At the r2SCAN+rVV10 level, an N atom (bonded to 3 C) of gaseous 1-dimethylamino-2-propanol (Hdmap) (isolated molecule) shows a shortest N–C bond of 1.45 Å and a length of the longest nitrogen–carbon bond of 1.46 Å.
According to r2SCAN+rVV10, an N atom (in C2H6N; bonded to 2 C, and to Ta of the surface) of reacted SiMe3(NMe2) (split into C3H9Si (on N) and C2H6N (on Ta)) on TaN(100) (cubic, clean, distorted) (adsorbate coverage of 0.65 per nm²) (remark: the thin slab distorts; the surface is metastable, as it has a lower form; other products may be lower) has a shortest N–C bond of 1.44 Å, a length of the longest nitrogen–carbon bond of 1.45 Å, a N(adsorbate)-Ta(surface) bond distance of 2.12 Å and a perpendicular height above the outermost heavy atom of the adsorbate-free substrate of 1.6 Å.
According to r2SCAN+rVV10, an N atom (bonded to 2 C and In, and to Zn of the surface) of intact adsorbed In(NMe2)3 on clean amorphous InGaZnO$_4$ surface (adsorbate coverage of 0.86 per nm²) (remark: one small patch, and a learned potential made the glass) has a shortest N–C bond of 1.46 Å, a length of the longest nitrogen–carbon bond of 1.47 Å, a N-In bond distance of 2.24 Å, a N(adsorbate)-Zn(surface) bond distance of 2.03 Å and a perpendicular height above the outermost heavy atom of the adsorbate-free substrate of 0.4 Å.
At the r2SCAN+rVV10 level, an N atom (bonded to 3 C and Sn; one of 2 alike) of gaseous bis(1-dimethylamino-2-methyl-2-propoxo)tin (Sn(dmamp)2) (single molecule in vacuum) shows a shortest N–C bond of 1.46 Å, a length of the longest nitrogen–carbon bond of 1.47 Å and a N-Sn bond distance of 2.54 Å.
According to r2SCAN+rVV10, an N atom (in C3H8N; bonded to 2 C, and to Si of the surface) of reacted Hf(NEtMe)4 (split into C6H16HfN2 (on O and Si) and 2 × C3H8N (on Si)) on amorphous SiO$_2$ after drying, with 1.4 free OH/nm² and exposed, strained Si centers (adsorbate coverage of 0.69 per nm²) (remark: one small patch, and a learned potential made the glass; the surface is metastable, as it has a lower form; other products may be lower) has a shortest N–C bond of 1.45 Å, a length of the longest nitrogen–carbon bond of 1.46 Å, a N(adsorbate)-Si(surface) bond distance of 1.70 Å and a perpendicular height above the outermost heavy atom of the adsorbate-free substrate of -0.5 Å.
At the r2SCAN+rVV10 level, an N atom (bonded to 2 C and Si) of gaseous (diethylamino)trimethylsilane (SiMe3(NEt2)) (single molecule in vacuum) shows a shortest N–C bond of 1.45 Å, a length of the longest nitrogen–carbon bond of 1.46 Å and a N-Si bond distance of 1.73 Å.
According to r2SCAN+rVV10, an N atom (bonded to 2 C and Sn, and to Ru of the surface; one of 2 alike) of intact adsorbed Sn(NMe2)4 on clean (110)-oriented RuAl surface (adsorbate coverage of 1.00 per nm²) (remark: partly dissociated, with a bond stretched by over 18%; at best metastable, as a reacted form is lower) has a shortest N–C bond of 1.44 Å, a length of the longest nitrogen–carbon bond of 1.46 Å, a N-Sn bond distance of 2.43 Å, a N(adsorbate)-Ru(surface) bond distance of 2.14 Å and a perpendicular height above the outermost heavy atom of the adsorbate-free substrate of 2.3 Å.
According to r2SCAN+rVV10, an N atom (bonded to 2 C and Si, and to Rh of the surface; one of 2 alike) of intact adsorbed SiMe2(NMe2)2 on adsorbate-free Rh (111) facet (adsorbate coverage of 1.01 per nm²) has a shortest N–C bond of 1.48 Å, a length of the longest nitrogen–carbon bond of 1.49 Å, a N-Si bond distance of 1.80 Å, a N(adsorbate)-Rh(surface) bond distance of 2.23 Å and a perpendicular height above the outermost heavy atom of the adsorbate-free substrate of 2.4 Å.
At the r2SCAN+rVV10 level, an N atom (in C4H12NSi; bonded to 2 C and Si, and to Hf of the surface) of reacted SiMe2(NMe2)2 (split into C4H12NSi (on Hf and O) and C2H6N (on Hf)) on bare monoclinic HfO2(-111) (coverage 0.76 per nm²) (remark: other products may be lower) shows a shortest N–C bond of 1.47 Å, a length of the longest nitrogen–carbon bond of 1.48 Å, a N-Si bond distance of 1.80 Å, a N(adsorbate)-Hf(surface) bond distance of 2.50 Å and a perpendicular height above the outermost heavy atom of the adsorbate-free substrate of 1.6 Å.
According to r2SCAN+rVV10, an N atom (in C5H15N2Si; bonded to 2 C and Si, and to W of the surface) of reacted SiMe2(NMe2)2 (split into C5H15N2Si (on W) and CH3 (on W)) on adsorbate-free W (110) facet (adsorbate coverage of 0.88 per nm²) (remark: other products may be lower) has a shortest N–C bond of 1.47 Å, a length of the longest nitrogen–carbon bond of 1.48 Å, a N-Si bond distance of 1.87 Å, a N(adsorbate)-W(surface) bond distance of 2.26 Å and a perpendicular height above the outermost heavy atom of the adsorbate-free substrate of 2.4 Å.
According to r2SCAN+rVV10, an N atom (bonded to 3 C) of gaseous N,N-dimethylpropylamine (NMe2Pr) (single molecule in vacuum) has a shortest N–C bond of 1.45 Å and a length of the longest nitrogen–carbon bond of 1.46 Å.
According to r2SCAN+rVV10, an N atom (in C2H6N; bonded to 2 C, and to 2 Ru of the surface) of the adsorbed product of the step Ta(NMe2)5 → Ta(NMe2)4* + NMe2* on adsorbate-free Ru (0001) facet (adsorbate coverage of 0.99 per nm²) (remark: the product may have lower forms) has a shortest N–C bond of 1.44 Å, a length of the longest nitrogen–carbon bond of 1.45 Å, a minimum N–Ru bond distance to the substrate of 2.16 Å, a longest adsorbate–surface N–Ru bond of 2.17 Å and a perpendicular height above the outermost heavy atom of the adsorbate-free substrate of 1.8 Å.
At the r2SCAN+rVV10 level, an N atom (bonded to 2 C and Si) of intact adsorbed SiH3(NiPr2) on clean (110)-oriented NiAl surface (adsorbate coverage of 1.08 per nm²) (remark: partly dissociated, with a bond stretched by over 18%) shows a shortest N–C bond of 1.48 Å, a length of the longest nitrogen–carbon bond of 1.49 Å, a N-Si bond distance of 1.75 Å and a perpendicular height above the outermost heavy atom of the adsorbate-free substrate of 2.9 Å.
At the r2SCAN+rVV10 level, an N atom (bonded to 2 C and Hf) of intact adsorbed Hf(NEtMe)4 on bare α-Al2O3(0001) (coverage 0.73 per nm²) shows a shortest N–C bond of 1.45 Å, a length of the longest nitrogen–carbon bond of 1.46 Å, a N-Hf bond distance of 2.11 Å and a perpendicular height above the outermost heavy atom of the adsorbate-free substrate of 4.0 Å.
At the r2SCAN+rVV10 level, an N atom (bonded to 2 C and Si, and to Ga of the surface) of intact adsorbed SiMe3(NMe2) on bare GaAs(110) (coverage 0.74 per nm²) shows a shortest N–C bond of 1.48 Å, a length of the longest nitrogen–carbon bond of 1.49 Å, a N-Si bond distance of 1.83 Å, a N(adsorbate)-Ga(surface) bond distance of 2.17 Å and a perpendicular height above the outermost heavy atom of the adsorbate-free substrate of 1.7 Å.
At the r2SCAN+rVV10 level, an N atom (bonded to 2 C; one of 2 alike) of gaseous 1,4-di-tert-butyl-1,4-diazabutadiene (tBu-dad) (single molecule in vacuum) shows a shortest N–C bond of 1.27 Å and a length of the longest nitrogen–carbon bond of 1.46 Å.
At the r2SCAN+rVV10 level, an N atom (in C6H23HfN6Ti; bonded to 2 C and Ti; one of 3 alike) of the adsorbed product of the step Hf-N-H* + Ti(NMe2)4 → Hf-N-Ti(NMe2)3* + HNMe2 (earlier: HfCl4 binds at N-H and loses Cl as HCl, then NH3 replaces the grafted group's Cl with NH2, releasing HCl (three times)) on (0001) surface of β-Si$_3$N$_4$ with NH$_2$ and NH coverages of 6.0 and 6.0 nm⁻² (adsorbate coverage of 0.67 per nm²) (remark: the product may have lower forms) shows a shortest N–C bond of 1.44 Å, a length of the longest nitrogen–carbon bond of 1.45 Å, a N-Ti bond distance of 1.94 Å and a perpendicular height above the outermost heavy atom of the adsorbate-free substrate of 4.7 Å.
According to r2SCAN+rVV10, an N atom (in C4H12N2Ti; bonded to 2 C and Ti, and to Ti of the surface) of the adsorbed product of the step O-H* + O-Ti(NMe2)3* → (O)2Ti(NMe2)2* + HNMe2 (earlier: Ti(NMe2)4 binds at O-H and loses NMe2 as HNMe2) on hydroxylated anatase TiO2(001), with 4.7 terminal OH per nm² (coverage 0.78 per nm²) (remark: the real surface's full reconstruction is left out; the product may have lower forms) has a shortest N–C bond of 1.46 Å, a length of the longest nitrogen–carbon bond of 1.47 Å, a N-Ti bond distance of 2.03 Å, a N(adsorbate)-Ti(surface) bond distance of 2.15 Å and a perpendicular height above the outermost heavy atom of the adsorbate-free substrate of 0.6 Å.
At the r2SCAN+rVV10 level, an N atom (bonded to 2 C and Hf; one of 2 alike) of intact adsorbed Hf(NMe2)4 on pristine monoclinic ZrO$_2$($\bar{1}$11) (adsorbate coverage of 0.75 per nm²) shows a shortest N–C bond of 1.44 Å, a length of the longest nitrogen–carbon bond of 1.45 Å, a N-Hf bond distance of 2.07 Å and a perpendicular height above the outermost heavy atom of the adsorbate-free substrate of 2.7 Å.